Computed values

Q: What does r2SCAN meta-GGA give for Si: silicon with 2 O and 2 P added, and 2 Si removed, in charge state +1, structure b71c42?
A: The energy relative to the initial configuration is -0.16 eV.

Task: estimate the r2SCAN meta-GGA result for HfO2: polar orthorhombic HfO2 with 1 F, 1 Si and 1 H added, and 1 Hf removed, in charge state +2, structure 0478b2.
Answer: energy relative to the initial configuration -0.90 eV